First-principles data

formula  symmetry  functional  Cd 4d orbital occupancy per atom  barycentre of the filled part of the Cd 4d band referenced to the valence band edge E$_{v}$ [eV]  Ge 4s orbital occupancy per atom  barycentre of the filled part of the Ge 4s band referenced to the valence band edge E$_{v}$ [eV]  Ge 4p orbital occupancy per atom  barycentre of the filled part of the Ge 4p band referenced to the valence band edge E$_{v}$ [eV]
Cd$_{3}$GeO$_{5}$  P4/nmm, No. 129  r²SCAN  9.9  -6.50  0.5  -7.34  1.0  -4.35